* NaHfON [P21/m]: DFT-r2SCAN magnetic moment 0.00 μB per atom